DFT results

With r²SCAN, we obtain for SrCaAgGe in F-43m, cubic a partial DOS of Sr 4d states at E<sub>F</sub> per eV and Sr atom of 0.47, a partial DOS of Ca 3d states at E<sub>F</sub> per eV and Ca atom of 0.42, a partial DOS of Ag 4d states at E<sub>F</sub> per eV and Ag atom of 0.048, a partial DOS of Ge 4s states at E<sub>F</sub> per eV and Ge atom of 0.016 and a partial DOS of Ge 4p states at E<sub>F</sub> per eV and Ge atom of 0.91.